optB88-vdW gives Nb3Ru4Cu (I4/mmm) a density of states within about 0.2 eV of the Fermi level of 0.403 states/eV per atom.
DFT-HSE06 predicts that HfRuPdGa (I-4m2) has a density of states within about 0.2 eV of the Fermi level of 0.208 states/eV per atom, a mean Fermi velocity of 8.512 10⁵ m/s, a shear modulus (Hill average) of 77.80 GPa, a Young's modulus (Hill average) of 205.8 GPa, an elastic constant C11 of 257.7 GPa and an elastic constant C12 of 158.0 GPa.
LDA (VWN) gives ScTaB4 (P6/mmm) a density of states within about 0.2 eV of the Fermi level of 0.152 states/eV per atom.
rVV10 gives WNbS2Se2 (P3m1) a density of states within about 0.2 eV of the Fermi level of 0.515 states/eV per atom, a shear modulus (Hill average) of 28.83 GPa, a Young's modulus (Hill average) of 73.19 GPa, an elastic constant C11 of 171.3 GPa, an elastic constant C12 of 49.48 GPa and an elastic constant C13 of 12.46 GPa.
revTPSS predicts that Mg2NiAg3 (R-3m) has a density of states within about 0.2 eV of the Fermi level of 0.447 states/eV per atom.
DFT-HSE06 gives TiRu2NiAl2 (Cmmm) (on the lattice of TiRu2RhAl2) a density of states within about 0.2 eV of the Fermi level of 0.172 states/eV per atom.
r²SCAN+rVV10 gives Ca2Rh3As (R-3m) a density of states within about 0.2 eV of the Fermi level of 0.479 states/eV per atom.
DFT (LDA) gives Co2Zn2Si (P-3m1) a density of states within about 0.2 eV of the Fermi level of 0.569 states/eV per atom.